Formula; System; Method; Remark; Result
freestanding 10-cation-layer (010) slab cleaved from bulk C2/m β-Ga₂O₃; hkl in the 12.2 × 3.0 × 5.8 Å cell setting, O → 2 F substitution at a coverage of 3 per 69 Å² on each surface; r2SCAN+rVV10; not checked against measurements; "cation Bader charge averaged over cation layer 1 on both sides (layer 1 = outermost) 2.02 e; cation Bader charge averaged over cation layer 2 on both sides (layer 1 = outermost) 1.97 e; cation Bader charge averaged over cation layer 3 on both sides (layer 1 = outermost) 1.96 e; cation Bader charge averaged over cation layer 4 on both sides (layer 1 = outermost) 1.96 e; cation Bader charge averaged over cation layer 5 on both sides (layer 1 = outermost) 1.96 e"
free-standing (100)-oriented anatase TiO₂ film (I41/amd, 8 cation layers thick); (2×1) surface cell of 72 Å², 4 HF adsorbed per side; r2SCAN+rVV10; not checked against measurements; "cation Bader charge averaged over cation layer 1 on both sides (layer 1 = outermost) 2.39 e; cation Bader charge averaged over cation layer 2 on both sides (layer 1 = outermost) 2.36 e; cation Bader charge averaged over cation layer 3 on both sides (layer 1 = outermost) 2.36 e; cation Bader charge averaged over cation layer 4 on both sides (layer 1 = outermost) 2.36 e"
Pca2_1 ZrO₂ (011) slab in vacuum (4 cation layers); polar c axis, OH⁻ groups added to the positive face and H⁺ ions to the negative face, 1 of each per 38 Å² surface cell; r2SCAN+rVV10; not checked against measurements; "average net cation charge from Bader analysis in cation layer 1, counted from the face with positive bound charge 2.63 e; average net cation charge from Bader analysis in cation layer 2, counted from the face with positive bound charge 2.65 e; average net cation charge from Bader analysis in cation layer 3, counted from the face with positive bound charge 2.68 e; average net cation charge from Bader analysis in cation layer 4, counted from the face with positive bound charge 2.61 e"
freestanding (112)-oriented tetragonal Hf₀.₅Zr₀.₅O₂ (P42/nmc) thin film with a thickness of 8 cation layers; (hkl) in the 3.6 × 3.6 × 5.2 Å cell setting, Hf/Zr ordered in alternate planes, 2×1 in-plane supercell, no adsorbates; r2SCAN+rVV10; "not checked against measurements; it may have no barrier to the lower form; only metastable"; "cation Bader charge averaged over cation layer 1 on both sides (layer 1 = outermost) 2.59 e; cation Bader charge averaged over cation layer 2 on both sides (layer 1 = outermost) 2.64 e; cation Bader charge averaged over cation layer 3 on both sides (layer 1 = outermost) 2.69 e; cation Bader charge averaged over cation layer 4 on both sides (layer 1 = outermost) 2.68 e"
unsupported (010) nanosheet comprising 6 cationic layers of m-HfO₂ (P21/c); bare slab, in-plane cell relaxed, areas from the unrelaxed cell; r2SCAN+rVV10; not checked against measurements; "cation Bader charge averaged over cation layer 1 on both sides (layer 1 = outermost) 2.60 e; cation Bader charge averaged over cation layer 2 on both sides (layer 1 = outermost) 2.64 e; cation Bader charge averaged over cation layer 3 on both sides (layer 1 = outermost) 2.65 e"
free-standing SnO₂ in the rutile structure (P42/mnm, (101) slab, thickness = 10 cation layers); clean surface; r2SCAN+rVV10; not checked against measurements; "cation Bader charge averaged over cation layer 1 on both sides (layer 1 = outermost) 2.47 e; cation Bader charge averaged over cation layer 2 on both sides (layer 1 = outermost) 2.59 e; cation Bader charge averaged over cation layer 3 on both sides (layer 1 = outermost) 2.60 e; cation Bader charge averaged over cation layer 4 on both sides (layer 1 = outermost) 2.60 e; cation Bader charge averaged over cation layer 5 on both sides (layer 1 = outermost) 2.60 e"
free-standing α-Al₂O₃(10-10) thin film (corundum, R-3c, 12 cation layers); indices for (a, b, c) = (4.8, 4.8, 13.0) Å, 3 NH₃(ads) per 62 Å² on each side; r2SCAN+rVV10; not checked against measurements; "cation Bader charge averaged over cation layer 1 on both sides (layer 1 = outermost) 2.49 e; cation Bader charge averaged over cation layer 2 on both sides (layer 1 = outermost) 2.51 e; cation Bader charge averaged over cation layer 3 on both sides (layer 1 = outermost) 2.52 e; cation Bader charge averaged over cation layer 4 on both sides (layer 1 = outermost) 2.52 e; cation Bader charge averaged over cation layer 5 on both sides (layer 1 = outermost) 2.52 e; cation Bader charge averaged over cation layer 6 on both sides (layer 1 = outermost) 2.52 e"
free-standing (0001) film of 4 cation layers cut from hexagonal (P-3m1) La2O3; Miller indices referred to a 3.9 × 3.9 × 6.1 Å cell, clean surface; r2SCAN+rVV10; not checked against measurements; "cation Bader charge averaged over cation layer 1 on both sides (layer 1 = outermost) 2.08 e; cation Bader charge averaged over cation layer 2 on both sides (layer 1 = outermost) 2.08 e"